Computed values

Q: What does rev-vdW-DF2 give for HCHO* dissociation to HCO* + H* on PF3/Ir(111) with 2.9 PF3 species/nm² (slab cell with a surface area of 1.03 nm²) (remark: this method missed its lab check on clean surfaces' barriers; the saddle is mainly another motion than the bond's breaking)?
A: The barrier height from the adsorbed reactant to the transition state is 0.14 eV and the reverse activation barrier from the separately adsorbed products is 0.72 eV.

Q: What does RPBE//rev-vdW-DF2 give for the decomposition of chemisorbed or physisorbed CH3NC(CH3)NCH2 to surface-bound CH3NC(CH3)NCH and H on Co/Si-terminated CoSi2(110)?
A: The barrier height from the adsorbed reactant to the transition state is 1.03 eV and the E_a,app (from the gas-phase reactant) is -1.01 eV.

Task: estimate the optB88-vdW//rev-vdW-DF2 result for the reaction Rh(chd)* → Rh(cyclo[CH2CHCHCHCHCH])* + H* on Rh(100) (chd: 1,3-cyclohexadiene) (remark: the same calculation in rev-vdW-DF2 missed its lab check).
Answer: barrier height from the adsorbed reactant to the transition state 0.83 eV

Q: What does r²SCAN+rVV10//rev-vdW-DF2 give for the reaction AlH3(N(CH3)3)* → AlH2(N(CH3)3)* + H* on Mo(110) precovered with 2.9 (CH3)3CN per nm² (slab cell with a surface area of 1.75 nm²) (remark: the same calculation in rev-vdW-DF2 missed its lab check on clean surfaces' barriers; it may split as it lands)?
A: The barrier height from the adsorbed reactant to the transition state is 0.20 eV.